Computed values

Formula  Symmetry  System  Functional  Remark  Result
LaPdSi  I4_1md, no. 109  -  vdW-DF2  doubtful: it includes the strain energy of another functional's geometry  energy of formation -0.8 eV per atom
RuIr3  P6_3/mmc, no. 194  -  PBEsol  -  density of states within about 0.2 eV of the Fermi level 1.070 states/eV per atom
Li4OsH6  R-3c, no. 167  neutral missing osmium atom, 44-atom supercell, elemental reference states  HSE06  doubtful: it includes the strain energy of another functional's geometry  defect formation energy 6.2 eV
Zr3Co8Ni  Cm, no. 8  -  SOGGA  -  density of states within about 0.4 eV of the Fermi level 1.382 states/eV per atom; spin polarisation near the Fermi level -47.25 %; largest spin moment on one atom 1.261 μB
Nb5Pd4As4  -  (110)-cut slab, ca. 7 Å thick, outermost palladium exchanged for gold  optB88-vdW  -  work function 5.0 eV
Co7Ni2  P-31m, no. 162  -  EAM (force field)  -  shear modulus (Hill average) 72.42 GPa; Young's modulus (Hill average) 194.7 GPa; elastic constant C11 309.4 GPa; elastic constant C12 160.6 GPa; elastic constant C13 139.8 GPa; elastic constant C33 380.1 GPa
TiCuGeSi  P4/nmm, no. 129  (100) facet, 10.8 Å thick film  r2SCAN  -  work function 4.6 eV
D0c Pt3Al  -  platinum-site tantalum (site 1 of 2), site fraction 1/24  rMS-RPBEl  -  density of states within about 0.4 eV of the Fermi level 0.436 states/eV per atom
Sn2TeS6  P-31m, no. 162  -  rVV10  -  volume 24 Å³ per atom
Sc6C2Bi3  I4/mmm, no. 139  (101) facet, 4.3 Å thick film  PBEsol  -  surface energy 1.0 J/m²
Mg3LaY2Ir3  Amm2  (010) surface, 18.8 Å film  HSE06  doubtful: it includes the strain energy of another functional's geometry  surface energy 1.3 J/m²
Ta3W5C3N5  Pm, no. 6  neutral missing nitrogen atom (site 3 of 5), calculated in a cell of 32 atoms  r2SCAN  -  mean outward shift of the defect site's first shell of neighbours -0.063 Å; largest shift of a host atom 0.126 Å
Ba2Sr4N3H3  C2/m, no. 12  -  HSE06  -  energy of formation -0.5 eV per atom
Cs2IrFCl5  I4mm, no. 107  neutral fluorine interstitial, 36-atom supercell, elemental reference states  PBEsol  -  defect formation energy -0.8 eV
FeAl2B2  P4/mbm  Ge substituting for Al, 1 in 16  rMS-RPBEl  doubtful: it includes the strain energy of another functional's geometry  substitution energy 1.7 eV
Cs2ScCoBr6  P-3m1, no. 164  -  r2SCAN  -  largest spin moment on one atom 1.964 μB
antimony(III) telluride  P-3m1, no. 164  two-dimensional structure, 1-layer  LDA  -  electron affinity 4.6 eV
Y3Pt2Ni  -  (110) film, about 12 Å thick ({110} on the underlying cubic axes), with Au for the outermost Pt  SG4  doubtful  density of states within about 0.2 eV of the Fermi level 0.590 states/eV per atom
YScO2  R-3m, no. 166  neutral missing scandium atom, 28-atom supercell, elemental reference states  MACE-MPA-0 (machine-learned potential)  -  defect formation energy 1.0 eV
Pd3In  Pm-3m  Pb substituting for Pd, 1 in 24  r2SCAN  -  mean distance from the doped site to its 12 nearest neighbours 2.897 Å; change in volume per atom 1.887 %
RbTlS5  Cm  neutral Tl vacancy, 28-atom cell, from the pure elements  mBEEF  doubtful: it includes the strain energy of another functional's geometry  defect formation energy 1.5 eV
LN-type zinc metastannate  -  tin-site niobium, Nb doping level: 25%  PBEsol  doubtful  net spin moment of the cell 0.112 μB; largest spin moment on one atom 0.046 μB
Zr8Cu  I4/mmm  (100) surface, 18.9 Å film  r2SCAN  -  density of states within about 0.2 eV of the Fermi level 1.172 states/eV per atom
IrSn2  Fm-3m  Nb substituting for Sn, 1 in 16  r2SCAN  -  density of states within about 0.4 eV of the Fermi level 0.375 states/eV per atom
Nb8Ru  -  (101) film, about 9 Å thick ({310} on the underlying cubic axes), with Hf for the outermost Nb  r2SCAN  -  work function 3.4 eV
Chevrel-phase LaMo6Se8  -  selenium-site bromine (4-fold site), site fraction 1/16  MACE-MPA-0 (machine-learned potential)  -  substitution energy 0.6 eV
B2 VRu  Pm-3m, no. 221  vanadium-site sodium, site fraction 1/16  MACE-MPA-0 (machine-learned potential)  -  substitution energy 1.5 eV
BeCd2SeTe2  Imm2, no. 44  (010) facet, 6.4 Å thick film  r2SCAN  -  ionization potential 5.2 eV
Fe6Ga2B  P31m  Cd substituting for Ga, 1 in 6  r2SCAN  -  lattice constant a 6.515 Å; lattice constant c 2.911 Å; mean distance from the doped site to its 9 nearest neighbours 2.621 Å; change in volume per atom 2.462 %
Fe3Co4NiB4  Cmm2, no. 35  -  r2SCAN  -  density of states within about 0.4 eV of the Fermi level 0.539 states/eV per atom; spin polarisation near the Fermi level -53.42 %; largest spin moment on one atom 2.577 μB
Hf2Sn3Se10  C2/m  sheet, 1 layer  HSE06+D3(BJ)  doubtful  computed smallest direct gap 1.120 eV
Mg3Cu2Zn2P4  P-3m1, no. 164  neutral missing phosphorus atom (7-fold site), 33-atom supercell, elemental reference states  r2SCAN  -  defect formation energy 2.5 eV